the gas-phase dissociative electron attachment e⁻ + SnClI → SnCl⁻ + I was studied in ωB97M-V//ωB97X-D3(BJ) (remark: not checked against measurements), where its minimum energy thermochemically required for the reaction at 0 K equals 1.28 eV. the gas-phase dissociative ionization e⁻ + AsF5 → AsF4 + F⁺ + 2 e⁻ was studied in r²SCAN-D4//ωB97X-D3(BJ) (remark: not checked against measurements), where its minimum energy thermochemically required for the reaction at 0 K equals 21.70 eV. the Br-loss channel forming WBr3⁻ in DEA to gaseous WBr4 was studied in r²SCAN-D4//ωB97X-D3(BJ) (remark: not checked against measurements), where its minimum energy thermochemically required for the reaction at 0 K equals 1.53 eV. Within PBE0-D3(BJ)//ωB97X-D3(BJ), the dipolar dissociation (DD) channel e⁻ + InFBr → F⁻ + [InBr]⁺ + e⁻ (gas phase) (remark: not checked against measurements) is found to have a minimum energy thermochemically required for the reaction at 0 K of 8.65 eV. dissociative ionization of gaseous MoO2I into MoO2 + I⁺ + 2 e⁻ by electron impact was studied in CCSD(T)//ωB97X-D3(BJ) (remark: not checked against measurements; some of this molecule's thresholds have a large triples correction; includes a large, rough spin-orbit shift), where its minimum energy thermochemically required for the reaction at 0 K equals 13.50 eV. Within r²SCAN-D4//ωB97X-D3(BJ), the gas-phase dissociative electron attachment e⁻ + SiCl2(NiPr2) → SiCl(NiPr2) + Cl⁻ (remark: not checked against measurements) is found to have a minimum energy thermochemically required for the reaction at 0 K of -0.58 eV. the gas-phase ion-pair formation e⁻ + HMe-amd → CH3NHC(CH3)NCH2⁺ + H⁻ + e⁻ (parent molecule: N,N'-dimethylacetamidine) was studied in PBE0-D3(BJ)//ωB97X-D3(BJ) (remark: not checked against measurements), where its minimum energy thermochemically required for the reaction at 0 K equals 8.64 eV. the gas-phase ion-pair formation e⁻ + Sn(NEtMe)3 → Sn(NEtMe)2⁻ + NEtMe⁺ (rearranged) + e⁻ was studied in PBE0-D3(BJ)//ωB97X-D3(BJ) (remark: not checked against measurements), where its minimum energy thermochemically required for the reaction at 0 K equals 5.54 eV. Within B2GP-PLYP-D3(BJ)//ωB97X-D3(BJ), the F-loss channel forming ZrF3(C2H4)⁻ in DEA to gaseous ZrF4(C2H4) (remark: not checked against measurements) is found to have a minimum energy thermochemically required for the reaction at 0 K of 4.16 eV. Within B2GP-PLYP-D3(BJ)//ωB97X-D3(BJ), the gas-phase EI fragmentation SiHBrI2 + e⁻ → [SiHI2]⁺ + Br + 2e⁻ (remark: not checked against measurements) is found to have a minimum energy thermochemically required for the reaction at 0 K of 11.01 eV. the electron-impact fragmentation of C2H2 gas into the anion C2H⁻ and the atomic cation H⁺ (parent molecule: acetylene) was studied in r²SCAN-D4//ωB97X-D3(BJ) (remark: not checked against measurements), where its minimum energy thermochemically required for the reaction at 0 K equals 16.29 eV. Within PBE0-D3(BJ)//ωB97X-D3(BJ), the gas-phase dissociative electron attachment e⁻ + GaF → Ga + F⁻ (remark: not checked against measurements) is found to have a minimum energy thermochemically required for the reaction at 0 K of 2.61 eV.